When a sheet of Ga4Te2SeS is calculated with PBE+D3(BJ), the computed bandgap is 1.33 eV. When the Ge_In defect in cubic InSn [Pm-3m] (1 in 16) is calculated with r2SCAN (remark: doubtful), the substitution energy is 0.29 eV. When the neutral V_Sb defect in tetragonal CsMnSb [P4/nmm] (24-atom cell) is calculated with PBEsol (remark: doubtful), the total magnetic moment per cell is 0.333 Bohr magnetons and the maximum site-projected spin moment is 3.909 Bohr magnetons. When a neutral C vacancy in rhombohedral graphite (C) [R-3m] (under -0.75% of biaxial strain in the (0001) plane, 32-atom cell, from the pure elements) is calculated with r2SCAN (remark: doubtful: it includes the strain energy of another functional's geometry), the ΔEf is 8.23 eV. Measurements on C (graphite, P63/mmc) find a vacancy formation energy of 7 eV.